DFT results

Formula & Space group & System & Theory & Remark & Result \\
\hline
Cu3PTe4 & I-42m & +2% biaxial strain in the (100) plane, other dimensions held & MACE-MPA-0 (machine-learned potential) & - & ΔE vs. the undeformed cell 6.625 meV per atom; average in-plane stress (tensile positive) 1.939 GPa \\
Ti2Ni2GeSi & P21/m & -1% biaxial strain in the (010) plane & LDA & - & ΔE vs. the undeformed cell 2.568 meV per atom; average in-plane stress (tensile positive) -3.205 GPa \\
NbMoN₂ & #164 & (0001) biaxial strain, ε = -3% & PET-MAD-S 1.6 (machine-learned potential) & - & ΔE vs. the undeformed cell 33.47 meV per atom; average in-plane stress (tensile positive) -17.19 GPa \\
iodine(V) oxide (I₂O₅) & #14 & (010) biaxial strain, ε = +1.5% & MACE-MPA-0 (machine-learned potential) & - & ΔE vs. the undeformed cell 1.071 meV per atom; average in-plane stress (tensile positive) 0.653 GPa \\
MgZn₄O₅ & #44 & under uniaxial strain of +2.4% in the [010] direction, other dimensions fixed & rigid-ion Morse (force field) & - & ΔE vs. the undeformed cell 4.427 meV per atom; longitudinal stress in uniaxial tension (+) or compression (−) 4.951 GPa \\
Al₂PAs & #160 & under uniaxial strain of -1.5% in the [0001] direction & PET-MAD-S 1.6+D3(BJ) (machine-learned potential) & - & ΔE vs. the undeformed cell 2.113 meV per atom; longitudinal stress in uniaxial tension (+) or compression (−) -2.097 GPa \\
RbMnSb & P4/nmm & +3% biaxial strain in the (001) plane & SevenNet-0 (machine-learned potential) & - & ΔE vs. the undeformed cell 5.928 meV per atom; average in-plane stress (tensile positive) 0.811 GPa \\
NiAg₂Al₅ & #25 & (001) biaxial strain, ε = +1.2% & EAM (force field) & doubtful: it relaxed to a cell whose proportions differ from the given one's by over 8% & ΔE vs. the undeformed cell 2.277 meV per atom; average in-plane stress (tensile positive) 1.866 GPa \\
orthorhombic nickel monogermanide & #62 & under uniaxial strain of +0.8% in the [100] direction & MACE-MPA-0 (machine-learned potential) & - & ΔE vs. the undeformed cell 0.242 meV per atom; longitudinal stress in uniaxial tension (+) or compression (−) 0.717 GPa \\
thallous chloride (TlCl) & #225 & under uniaxial strain of +0.75% in the [001] direction & PET-OMAD-S (machine-learned potential) & - & ΔE vs. the undeformed cell 0.257 meV per atom; longitudinal stress in uniaxial tension (+) or compression (−) 0.338 GPa \\
Ga2AsBr & R3m & -1% biaxial strain in the (0001) plane & LDA & - & ΔE vs. the undeformed cell 1.420 meV per atom; average in-plane stress (tensile positive) -0.882 GPa \\
Y6ScGaN8 & C2/m & -1.5% uniaxial strain along [010] & PET-OMat-S+D3(BJ) (machine-learned potential) & - & ΔE vs. the undeformed cell 2.685 meV per atom; longitudinal stress in uniaxial tension (+) or compression (−) -4.359 GPa \\